With Boltzmann equation in r2SCAN, we obtain for CaBr4 (P-1) a relative coherence contribution to the lattice thermal conductivity at 300 K (BTE, r2SCAN) of 19.74 %, a ratio of maximum to minimum directional lattice thermal conductivity at 300 K from the Boltzmann transport equation with the r2SCAN functional of 1.97, a lattice thermal conductivity along the least conductive direction at 300 K (BTE, r2SCAN) of 0.51 W/mK, an average relative linewidth ⟨Γ/ω⟩ at 300 K from the r2SCAN phonon Boltzmann equation of 5.05 % and a mean phonon thermal conductivity at 300 K calculated with the r2SCAN functional of 0.70 W/mK.
With r2SCAN+U, we obtain for Nb2Cu3O8 (P-1) a magnetic moment per atom of 0.00 Bohr magnetons per atom.